Task: estimate the r²SCAN result for copper diffusion along the Σ5 (210)[001] symmetric tilt grain boundary in fcc aluminum (remark: this method missed its lab check).
Answer: activation energy for migration of the Cu–vacancy pair on Al sites along [001] 0.68 eV, activation energy for migration of the Cu–vacancy pair on Al sites along [1-20] 0.78 eV, energy barrier for Cu interstitial or interstitialcy migration along [001] 0.88 eV and energy barrier for Cu interstitial or interstitialcy migration along [1-20] 1.19 eV